AuKSeS (Pmc2$_{1}$, orthorhombic) / PBEsol / volume: 26 Å³ per atom
Mg$_{5}$S$_{3}$Se$_{2}$ (Cm, monoclinic), ε$_{biax}$ = +2.4% in the (001) plane / PET-OMAD-S (machine-learned potential) / volume: 24 Å³ per atom